{"formula": "Hf₂Si₂O₅N₂ (amorphous)", "case": "reaction Si-N + NH3 → Si-NH2 + H-N of one molecule with one Si-N bond, for one typical Si–N bond of length 1.7 Å, Si bound to 2 O and 2 N, departing N bound to 3 Si, Si–N–Si angles of 122° and 123° to this bond", "xc": "rev-vdW-DF2 on r2SCAN+rVV10 geometries", "remark": "barely checked against measurements; a learned potential made the glass; probably about 0.2 eV too low, to judge by coupled cluster on molecules; the search is unsure in glasses with a metal; the attacked bond doesn't fully break; a higher saddle may lie on the way", "transition-state energy relative to the gas-phase molecule and pristine glass [eV]": 2.06}
{"formula": "non-crystalline TiO₂ with 4.1 surface OH groups per square nanometer", "case": "reaction Ru(tmm)(CO)3 → Ru(tmm)(CO)2* + CO (Ru(tmm)(CO)3 = tricarbonyl(trimethylenemethane)ruthenium) at a full inhibitor layer of pyridine (bound by pyridine + H* → C5H6N*; 1.4 per nm²), surface cell area 1.46 nm²", "xc": "HSE06-D3(BJ)//r2SCAN+rVV10", "remark": "not checked against measurements; an unconfirmed saddle; one patch of a glass that a learned potential made; the reference layer relaxed to a lower form", "transition-state energy relative to the separated reactants [eV]": 0.92, "activation barrier from the adsorbed state [eV]": 1.77, "ΔETS = ETS(with inhibitor) − ETS(without inhibitor), best site on each surface [eV]": 0.12}
{"formula": "amorphous Si₃N₄ film surface with NH₂ and NH site densities of 4.3 and 4.3 nm⁻², respectively", "case": "reaction N-H* + Mo(NtBu)2(NMe2)2 → N-Mo(NtBu)2(NMe2)* + HNMe2 (Mo(NtBu)2(NMe2)2 = bis(tert-butylimido)bis(dimethylamido)molybdenum) at a full inhibitor layer of acetic acid (bound by AcOH + NH2* → C2H3O2* + NH3; 4.3 per nm²), surface cell area 1.16 nm²", "xc": "HSE06-D3(BJ)//r2SCAN+rVV10", "remark": "not checked against measurements; an unconfirmed saddle; its edge-sharing tetrahedra may be unusually reactive; one patch of a glass that a learned potential made; the slab has a lower form", "transition-state energy relative to the separated reactants [eV]": 1.43, "ΔETS = ETS(with inhibitor) − ETS(without inhibitor), best site on each surface [eV]": 1.93}
{"formula": "clean Mo(110) surface", "case": "reaction Mo(NMe2)4 → Mo(NMe2)3* + NMe2* (Mo(NMe2)4 = tetrakis(dimethylamido)molybdenum) at a full inhibitor layer of butanethiol (bound by BuSH → C4H9S* + ½ H2; 5.9 per nm²), less one molecule per cell,, surface cell area 1.54 nm²", "xc": "rev-vdW-DF2//r2SCAN+rVV10", "remark": "not checked against measurements; from a constrained structure, not a true saddle", "transition-state energy relative to the separated reactants [eV]": 5.84, "ΔETS = ETS(with inhibitor) − ETS(without inhibitor), best site on each surface [eV]": 9.69}
{"formula": "SiO₂ (amorphous)", "case": "reaction Si-O + NH3 → Si-NH2 + H-O of one molecule with one Si-O bond, search over bonds of this kind, lowest result", "xc": "r2SCAN+rVV10", "remark": "barely checked against measurements; a learned potential made the glass; probably about 0.2 eV too low, to judge by coupled cluster on molecules", "transition-state energy relative to the gas-phase molecule and pristine glass [eV]": 0.21}
{"formula": "amorphous SiCN:H with a hydrogen content of 39 at.% (simulation cell Si₃₆N₂₂C₂₈H₅₄)", "case": "reaction Si-CH3 + H2S → Si-SH + CH4 of one molecule with one Si-CH3 bond, single representative site, bond length 1.85 Å, nearest neighbors 1 H, 2 N and 1 C for the attacked Si and 3 H and 1 Si for the leaving C, whose other bonds lie at 110°, 111° and 111° to the breaking bond", "xc": "PBE0-D3(BJ) on r2SCAN+rVV10 geometries", "remark": "barely checked against measurements; the glass is a bond-switching model; probably about 0.2 eV too low, to judge by coupled cluster on molecules", "transition-state energy relative to the gas-phase molecule and pristine glass [eV]": 2.02, "energy barrier relative to the most stable pre-reaction complex at the bond [eV]": 2.52}
{"formula": "clean Cu(111) surface", "case": "reaction [CH2O3S]H* + RuO4 → [CH2O3S]ORuO2(OH)* at a full inhibitor layer of methanesulfonic acid (bound by MeSO3H → CH3SO3* + ½ H2; 5.4 per nm²), surface cell area 1.48 nm²", "xc": "rev-vdW-DF2//r2SCAN+rVV10", "remark": "not checked against measurements; an unconfirmed saddle; the reference layer relaxed to a lower form", "transition-state energy relative to the separated reactants [eV]": 0.89}
{"formula": "Zn₂SiO₄ (amorphous)", "case": "reaction Zn-O + H2O → Zn-OH + H-O of one molecule with one Zn-O bond, one representative bond of length 1.96 Å between the attacked Zn (bound to 4 O) and the departing O (bound to 1 Si and 2 Zn, at 113° and 121° to the bond)", "xc": "rev-vdW-DF2 on r2SCAN+rVV10 geometries", "remark": "barely checked against measurements; a learned potential made the glass; other bonds change too; probably about 0.2 eV too low, to judge by coupled cluster on molecules; the search is unsure in glasses with a metal", "transition-state energy relative to the gas-phase molecule and pristine glass [eV]": 1.07, "energy barrier relative to the most stable pre-reaction complex at the bond [eV]": 1.14}
{"formula": "amorphous As2Se3", "case": "reaction As-As + H2O → As-OH + H-As of one molecule with one As-As bond, at one 2.48 Å bond picked as typical, with the attacked As bonded to 2 Se and 1 As, and the leaving As to 2 Se and 1 As at angles of 87° and 88° to the bond", "xc": "r2SCAN on r2SCAN+rVV10 geometries", "remark": "barely checked against measurements; a learned potential made the glass; other bonds change too; probably about 0.2 eV too low, to judge by coupled cluster on molecules", "transition-state energy relative to the gas-phase molecule and pristine glass [eV]": 1.94, "energy barrier relative to the most stable pre-reaction complex at the bond [eV]": 2.21}
{"formula": "bare Ru(0001)", "case": "reaction [C5H14NSi]* + HfCp2Cl2 → Cl* + [C5H14NSi]Hf(C5H5)2Cl* (HfCp2Cl2 = dichlorobis(cyclopentadienyl)hafnium) at a full inhibitor layer of (dimethylamino)trimethylsilane (bound by SiMe3(NMe2) → SiC5H14N* + ½ H2; 1.9 per nm²), 1.57 nm² cell", "xc": "rev-vdW-DF2//r2SCAN+rVV10", "remark": "not checked against measurements; an unconfirmed saddle", "transition-state energy relative to the separated reactants [eV]": 1.11, "activation barrier from the adsorbed state [eV]": 1.61}
{"formula": "bare TiN(100) slab", "case": "reaction [C5H4N]* + RuCp2 → C5H5* + [C5H4N]Ru(C5H5)* (RuCp2 = bis(cyclopentadienyl)ruthenium) at a full inhibitor layer of pyridine (bound by pyridine → C5H4N* + ½ H2; 4.5 per nm²), surface cell area 1.78 nm²", "xc": "rev-vdW-DF2//r2SCAN+rVV10", "remark": "not checked against measurements; from a constrained structure, not a true saddle", "transition-state energy relative to the separated reactants [eV]": 5.70, "activation barrier from the adsorbed state [eV]": 6.23}
{"formula": "clean Co(0001) surface", "case": "reaction [C2H5O]* + MoO2Cl2 → Cl* + [C2H5O]MoO2Cl at a full inhibitor layer of ethanol (bound by EtOH → C2H5O* + ½ H2; 5.4 per nm²), surface cell area 1.47 nm²", "xc": "optB88-vdW//r2SCAN+rVV10", "remark": "not checked against measurements; the top may be a constrained point on the way into the layer", "transition-state energy relative to the separated reactants [eV]": -0.30}
{"formula": "bare W(110)", "case": "reaction Mo(PhEt)2 → C16H19Mo* + H* (by C-H scission; Mo(PhEt)2 = bis(ethylbenzene)molybdenum) at a full inhibitor layer of acetic acid (bound by AcOH → C2H3O2* + ½ H2; 7.4 per nm²), 1.48 nm² cell", "xc": "optB88-vdW//r2SCAN+rVV10", "remark": "not checked against measurements; a structure isn't fully relaxed; from a constrained structure, not a true saddle; the inhibitors move aside, over an unknown barrier", "transition-state energy relative to the separated reactants [eV]": 4.41, "activation barrier from the adsorbed state [eV]": 5.34, "ΔETS = ETS(with inhibitor) − ETS(without inhibitor), best site on each surface [eV]": 7.30}
{"formula": "Ta₂O₅ (amorphous)", "case": "reaction Ta-O + NH3 → Ta-NH2 + H-O of one molecule with one Ta-O bond, averaged over 3 representative bonds", "xc": "rev-vdW-DF2 on r2SCAN+rVV10 geometries", "remark": "barely checked against measurements; a learned potential made the glass; probably about 0.2 eV too low, to judge by coupled cluster on molecules; the search is unsure in glasses with a metal; at some sites the attacked bond doesn't fully break; at some sites a higher saddle may lie on the way", "transition-state energy relative to the gas-phase molecule and pristine glass [eV]": 1.83}
{"formula": "non-crystalline Al₂O₃ with 7.2 surface OH groups per square nanometer", "case": "reaction O-H* + MoCl5 → O-MoCl4* + HCl at a full inhibitor layer of benzenethiol (bound by PhSH + OH* → C6H5S* + H2O; 2.7 per nm²), surface cell area 1.11 nm²", "xc": "HSE06-D3(BJ)//r2SCAN+rVV10", "remark": "not checked against measurements; from a constrained structure, not a true saddle; one patch of a glass that a learned potential made; the slab has a lower form", "transition-state energy relative to the separated reactants [eV]": -0.44, "activation barrier from the adsorbed state [eV]": 1.40, "ΔETS = ETS(with inhibitor) − ETS(without inhibitor), best site on each surface [eV]": 1.01}
{"formula": "Cu₂O(100) with 5.6 bridging OH/nm² (model of native copper oxide)", "case": "reaction Ru(tmm)(CO)3 → Ru(tmm)(CO)2* + CO (Ru(tmm)(CO)3 = tricarbonyl(trimethylenemethane)ruthenium) at a full inhibitor layer of acetic acid (bound by AcOH + OH* → C2H3O2* + H2O; 5.6 per nm²), surface cell area 1.43 nm²", "xc": "HSE06-D3(BJ)//r2SCAN+rVV10", "remark": "not checked against measurements; a surface atom is drawn up, over an unknown barrier; from a constrained structure, not a true saddle; its electronic state is in doubt", "transition-state energy relative to the separated reactants [eV]": 5.39, "activation barrier from the adsorbed state [eV]": 5.83, "ΔETS = ETS(with inhibitor) − ETS(without inhibitor), best site on each surface [eV]": 4.37}